First-principles data

At the HSE06 on r2SCAN geometries level, an O atom (bonded to 2 Ga and 1 Zn; 2.65 Å from the defect) at an O vacancy (charge 0; the missing O was bonded to 2 In and 1 Ga; nearest metals Ga at 1.2 Å, In at 1.8 Å, In at 2.6 Å, Ga at 3.3 Å and Zn at 3.6 Å) in low-density amorphous structure of InGaZnO4 at 5.53 grams per cubic centimetre (remark: such values missed their lab check; a learned potential made the glass) shows a ¹⁷O quadrupole coupling constant (C_Q) of 5.28 MHz.